Simulation summary

According to HISS+SOC, the PtSnO4 (110) surface [I41md] (4.6 Å thick film) (remark: doubtful: it includes the strain energy of another functional's geometry) has a surface energy of 1.84 J/m2. At the PET-MAD-S 1.6 (machine-learned potential) level, the Bi2RhY (100) surface [P4/nmm] (9.0 Å thick film) shows a surface energy of 0.65 J/m2.